DFT results

AlCaLiAs2 in Pmmm
functional: GGA-PBE
DOS near EF (about ±0.2 eV): 0.457 states/eV per atom

ZrMoN2 in R-3m, on the lattice of ZrTiN2
functional: GGA-PBEsol
DOS near EF (about ±0.2 eV): 0.497 states/eV per atom
average Fermi velocity: 5.333 10⁵ m/s

hcp La in P63/mmc, +3% biaxial strain in the (0001) plane, other dimensions held
functional: r²SCAN
DOS near EF (about ±0.2 eV): 1.549 states/eV per atom

ordered Ta0.5Nb0.5C in Pmm2, at the lattice parameters of TaNbN2
functional: GGA-PBE
DOS near EF (about ±0.2 eV): 0.743 states/eV per atom
average Fermi velocity: 3.853 10⁵ m/s